Computed values

post-reaction complex of the gas-phase protolysis AlF₃ + HBr → AlBrF₂ + HF, multiplicity: singlet / PBE0-D3(BJ)//ωB97X-D3(BJ) (remark: not checked against measurements) / H_rel (298 K, separated reactants as zero): -40.4 kJ mol⁻¹
intermediate of the gas-phase protolysis PtCl2(CO)2 + CH3C(O)OH → Pt(CH3C(O)O)Cl(CO)2 + HCl, singlet spin state, no reacting bonds other than H–O (old) and Pt–O (new) / ωB97M-V//ωB97X-D3(BJ) (remark: not checked against measurements) / H_rel (298 K, separated reactants as zero): 21.6 kJ mol⁻¹
reactant complex for gas-phase abstraction from Ti(CH₃)Cl₃ by NH₂ to give Ti(CH₂)Cl₃ and NH₃, calculated as a doublet / r²SCAN-D4//ωB97X-D3(BJ) (remark: not checked against measurements) / H_rel (298 K, separated reactants as zero): -72.7 kJ mol⁻¹
prereaction complex for the ligand exchange MoO₂Br₂(g) + In(CH₃)₃(g) → MoO₂(CH₃)Br(g) + In(CH₃)₂Br(g), multiplicity: singlet / PW6B95-D3(BJ)//ωB97X-D3(BJ) (remark: not checked against measurements) / H_rel (298 K, separated reactants as zero): -27.5 kJ mol⁻¹
prereaction complex for gas-phase formation of W(NH₂NH)Br₄ and HBr from WBr₅ and N₂H₄ by protonolysis, calculated as a doublet / PW6B95-D3(BJ)//ωB97X-D3(BJ) (remark: not checked against measurements; strong spin-orbit coupling is left out) / H_rel (298 K, separated reactants as zero): -120.4 kJ mol⁻¹
an intermediate of the gas-phase ligand exchange MoO2Cl2 + BBr3 → MoO2BrCl + BBr2Cl, singlet, with both the old and the new bonds / PBE0-D3(BJ)//ωB97X-D3(BJ) (remark: not checked against measurements) / H_rel (298 K, separated reactants as zero): 18.3 kJ mol⁻¹
product complex of the gas-phase ligand exchange Nb(N(CH3)2)5 + Al(CH3)3 → Nb(N(CH3)2)4(CH3) + Al(N(CH3)2)(CH3)2, multiplicity: singlet / PBE0-D3(BJ)//ωB97X-D3(BJ) (remark: not checked against measurements) / H_rel (298 K, separated reactants as zero): -76.3 kJ mol⁻¹
reactant complex of the gas-phase abstraction Al(CH3CH(CH3)O)(CH3)2 + NH2 → Al(CH3CH(CH2)O)(CH3)2 + NH3, calculated as a doublet / PW6B95-D3(BJ)//ωB97X-D3(BJ) (remark: not checked against measurements) / H_rel (298 K, separated reactants as zero): -124.6 kJ mol⁻¹
product complex for the gas-phase ligand-exchange reaction TaH₂(CH₃)Cl₂ + BH₃ → TaH₃Cl₂ + BH₂CH₃, multiplicity: singlet / r²SCAN-D4//ωB97X-D3(BJ) (remark: not checked against measurements) / H_rel (298 K, separated reactants as zero): -210.8 kJ mol⁻¹
product complex of the gas-phase silylation Rh(MeCp)(chd) + SiH4 → Rh(SiH3)(chd) + MeCpH, singlet; MeCpH: 1-methylcyclopentadiene, chd: 1,3-cyclohexadiene / ωB97M-V//ωB97X-D3(BJ) (remark: not checked against measurements) / H_rel (298 K, separated reactants as zero): 19.0 kJ mol⁻¹
reactant-side complex in the gas-phase protolytic ligand exchange GaF₃ + (CH₃)₃CNH₂ → Ga((CH₃)₃CNH)F₂ + HF, multiplicity: singlet / PBE0-D3(BJ)//ωB97X-D3(BJ) (remark: not checked against measurements) / H_rel (298 K, separated reactants as zero): -180.4 kJ mol⁻¹
InF₃···SiH₂Cl₂ precursor complex on the gas-phase silylation pathway to In(SiHCl₂)F₂ + HF, multiplicity: singlet / PBE0-D3(BJ)//ωB97X-D3(BJ) (remark: not checked against measurements) / H_rel (298 K, separated reactants as zero): -56.9 kJ mol⁻¹
prereaction complex for gas-phase formation of MoO₂(CH₃O)₂ and HCl from MoO₂(CH₃O)Cl and CH₃OH by protonolysis, multiplicity: singlet / PBE0-D3(BJ)//ωB97X-D3(BJ) (remark: not checked against measurements) / H_rel (298 K, separated reactants as zero): -40.9 kJ mol⁻¹
product complex of the gas-phase protolysis Sc(Me-amd)Cp2 + CH3OH → Sc(CH3O)Cp2 + HMe-amd, singlet; HMe-amd: N,N'-dimethylacetamidine, Me-amd: N,N'-dimethylacetamidinate / r²SCAN-D4//ωB97X-D3(BJ) (remark: not checked against measurements) / H_rel (298 K, separated reactants as zero): -89.3 kJ mol⁻¹
an intermediate of the gas-phase ligand exchange WHCl5 + BH3 → WH2Cl4 + BH2Cl, singlet, with both the old and the new bonds / PW6B95-D3(BJ)//ωB97X-D3(BJ) (remark: not checked against measurements) / H_rel (298 K, separated reactants as zero): -133.9 kJ mol⁻¹
the product complex of the gas-phase ligand exchange SiBr4 + In(CH3)3 → SiBr3CH3 + In(CH3)2Br, singlet / ωB97M-V//ωB97X-D3(BJ) (remark: not checked against measurements) / H_rel (298 K, separated reactants as zero): -148.3 kJ mol⁻¹
the reactant complex of the gas-phase ligand exchange HfI4 + In(CH3)3 → Hf(CH3)I3 + In(CH3)2I, singlet / r²SCAN-D4//ωB97X-D3(BJ) (remark: not checked against measurements) / H_rel (298 K, separated reactants as zero): -23.2 kJ mol⁻¹
post-reaction complex of the abstraction MoF₆ + GeH₃ → MoF₅ + GeH₃F in the gas phase, calculated as a doublet / ωB97M-V//ωB97X-D3(BJ) (remark: not checked against measurements) / H_rel (298 K, separated reactants as zero): -255.9 kJ mol⁻¹
prereaction complex for gas-phase formation of Ru(CH₃O)₂F₃ and HF from Ru(CH₃O)F₄ and CH₃OH by protonolysis, S = 3/2 / PBE0-D3(BJ)//ωB97X-D3(BJ) (remark: not checked against measurements) / H_rel (298 K, separated reactants as zero): -122.3 kJ mol⁻¹
reactant complex for oxidative addition of HF to Rh(acac)(CO) in the gas phase, giving RhH(acac)F(CO), singlet; acac: acetylacetonate / PBE0-D3(BJ)//ωB97X-D3(BJ) (remark: not checked against measurements) / H_rel (298 K, separated reactants as zero): -56.5 kJ mol⁻¹
an intermediate of the gas-phase oxidative addition RuCl4 + N2H4 → Ru(NH2)2Cl4, singlet, with both the old and the new bonds / PBE0-D3(BJ)//ωB97X-D3(BJ) (remark: not checked against measurements; a ground state's spin is unsure; spin-contaminated) / H_rel (298 K, separated reactants as zero): -121.4 kJ mol⁻¹
prereaction complex for gas-phase formation of WCl₂F₃ and HCl from WCl₃F₂ and HF by protonolysis, calculated as a doublet / PW6B95-D3(BJ)//ωB97X-D3(BJ) (remark: not checked against measurements; strong spin-orbit coupling is left out) / H_rel (298 K, separated reactants as zero): -43.2 kJ mol⁻¹
prereaction complex for the ligand exchange InH₂Cl(g) + AlH₃(g) → InH₃(g) + AlH₂Cl(g), multiplicity: singlet / ωB97M-V//ωB97X-D3(BJ) (remark: not checked against measurements) / H_rel (298 K, separated reactants as zero): -90.9 kJ mol⁻¹
product complex of the gas-phase ligand exchange Rh(hfac)(CO)2 + Zn(C2H5)2 → Rh(C2H5)(CO)2 + Zn(C2H5)(hfac), singlet; hfac: hexafluoroacetylacetonate / PW6B95-D3(BJ)//ωB97X-D3(BJ) (remark: not checked against measurements) / H_rel (298 K, separated reactants as zero): -77.5 kJ mol⁻¹